Ta3TiGe2Si6 (space group C2) by DFT (PBEsol) (remark: doubtful: it includes the strain energy of another functional's geometry) => energy of mixing ΔE_mix (reference states: Ti2GeSi3 and Ta2GeSi3, both in space group C2) -8.585 meV atom⁻¹
TaTiGeSi3 (space group C2) by PET-OMat-S (machine-learned potential) => energy of mixing ΔE_mix (reference states: Ti2GeSi3 and Ta2GeSi3, both in space group C2) -6.414 meV atom⁻¹